Calculated properties

With r2SCAN+rVV10, we obtain for Sc$_{2}$Ba$_{3}$H$_{2}$O$_{5}$ (space group I4/mmm, #139) a largest Brillouin figure n⁷p²/ρv of 101 10⁻⁹ m² s/kg, a change of the mean refractive index with pressure of 6.33 10⁻³ per GPa, a largest stress-optic coefficient of 2.48 per TPa and a largest acousto-optic figure of merit for longitudinal sound of 3.44 10⁻¹⁵ s³/kg. With r2SCAN+rVV10, we obtain for CsTl$_{7}$Te$_{4}$O$_{12}$ (space group Pc, #7) a largest Brillouin figure n⁷p²/ρv of 1315.7 10⁻⁹ m² s/kg, a change of the mean refractive index with pressure of 71.06 10⁻³ per GPa, a largest stress-optic coefficient of 50.6 per TPa and a largest acousto-optic figure of merit for longitudinal sound of 351.1 10⁻¹⁵ s³/kg.